Computed values

[PBEsol] Cd4Zn2Se5Te (P3m1), neutral Cd-on-Zn antisite (next to 4 Se), 36-atom cell, from the pure elements: formation energy = -0.03 eV
[r2SCAN] trigonal Sn₆Zn₆ZrLa₅ (P3), well-separated dopants: density of states within about 0.4 eV of the Fermi level = 0.342 states/eV per atom, interaction energy of the pair (negative for attraction) = -0.649 eV
[PBEsol] trigonal Zn₅MgS₅Te (P3m1), neutral vacant Zn site (site 2 of 5), 48 atoms per supercell, pure elements as reference (remark: doubtful): formation energy = 2.66 eV
[r2SCAN+SOC] tetragonal WTi₂Si₂ (P4/mbm): density of states within about 0.2 eV of the Fermi level = 0.346 states/eV per atom